Calculated properties

Crystal; Symmetry; Functional; Remark; Result
Sc2Se2Te; Immm, No. 71; DFT-PBEsol; -; "hole mass (harmonic mean over directions) 0.212 m_e; shear modulus (Hill average) 30.08 GPa; Young's modulus (Hill average) 73.95 GPa; Poisson's ratio (Hill average) 0.229; longitudinal speed of sound in a polycrystal 4.206 km/s"
Ga4InAgTe3SSe4; Cm, No. 8; r²SCAN+D4; doubtful; hole mass (harmonic mean over directions) 0.637 m_e
AuAlI4; I-4; DFT-r2SCAN; doubtful; hole mass (harmonic mean over directions) 1.157 m_e
Zn2AlSbSO5; P1, No. 1; DFT-r2SCAN; -; hole mass (harmonic mean over directions) 1.161 m_e
InGa2BAs4; Pmm2; r²SCAN+SOC; -; hole mass (harmonic mean over directions) 0.085 m_e
Al3GaGeAs2Se; Cm; DFT (LDA); doubtful; hole mass (harmonic mean over directions) 0.260 m_e
In2Ga2P3Bi; Cmm2, No. 35; AK13; -; hole mass (harmonic mean over directions) 0.138 m_e
GaNbO4; P2/c; DFT-r2SCAN; doubtful; hole mass (harmonic mean over directions) 2.130 m_e